DFT results

formula, space group, case, method, remark, total spin moment ms of the cell [μ_B], maximum atom-resolved spin moment [μ_B]
Al8As7Sb, C2, "tin on the arsenic site (site 1 of 4), dopant: Sn, 3.57%", DFT (r2SCAN), -, 1, 0.109
AlBN2, Pmc2_1, "neutral nitrogen vacancy (next to 2 Al and 2 B), 64-atom host supercell", DFT (r2SCAN), -, 1, 0.072
GaAl3N4, P-43m, "sulfur on the nitrogen site, 1 in every 16 substituted", PBE+D3, doubtful, 0.313, 0.009
potassium hexafluorotitanate(IV), P-3m1, "barium on the potassium site, 1 in every 6 substituted", RPBE, -, 1, 0.311